{"formula": "MgCu2In", "sg": "P63/mmc", "xc": "PBEsol", "energy of formation [eV per atom]": -0.09}
{"formula": "Cr4CP3", "sg": "C2", "xc": "r2SCAN", "energy of formation [eV per atom]": 0.12}
{"formula": "MgY3Ir2", "sg": "P4/mmm", "xc": "LDA", "remark": "doubtful: it includes the strain energy of another functional's geometry", "energy of formation [eV per atom]": -0.57}
{"formula": "RhCo", "sg": "P-3m1", "xc": "SevenNet-0 (machine-learned potential)", "energy of formation [eV per atom]": 0.07}
{"formula": "Al3AsSb2", "sg": "I-4m2", "xc": "PBEsol", "energy of formation [eV per atom]": -0.20}
{"formula": "In2AlAs3", "sg": "Imm2", "xc": "LAK", "remark": "doubtful: it includes the strain energy of another functional's geometry", "energy of formation [eV per atom]": -0.48}
{"formula": "BaAgCuSeS", "sg": "C2/m", "xc": "LDA", "energy of formation [eV per atom]": -0.94}
{"formula": "La4Y3ScO12", "sg": "P-1", "xc": "r2SCAN", "remark": "doubtful: it includes the strain energy of another functional's geometry", "energy of formation [eV per atom]": -3.83}